{"compound": "anatase TiO₂", "space_group": "I4₁/amd", "system": "yttrium–hydrogen complex (Y_Ti–Hᵢ), charge +1, spin 1/2, about Cs symmetry, nucleus: Ti with 6 O at 1.83 to 2.13 Å, 2.13 Å from the atom with the most spin", "method": "HSE", "remark": "a lower, rearranged state exists", "⁴⁷Ti Fermi contact term a_iso [MHz]": 2.77, "A_dip(⁴⁷Ti) (A∥ = A_iso + 2A_dip) [MHz]": -0.14, "⁴⁷Ti QCC [MHz]": 30.1, "EFG asymmetry (V_xx − V_yy)/V_zz": 0.46, "local spin population from Voronoi analysis [electrons]": -0.019, "spin-up minus spin-down s occupation in the atom's PAW sphere [electrons]": -0.001}